Calculations on platinum diffusion along the coincidence-site-lattice interface between iridium (111) and titanium-terminated TiN(111) (16:13 heterointerface supercell, azimuthal angle 13.9°, misfit strain of 0.8% and 0.8% accommodated in TiN) with PBEsol (remark: the same calculation in r2SCAN missed its lab check; an idealized interface) yield an energy difference between substitutional Pt and the most stable state of Pt there of 0.00 eV.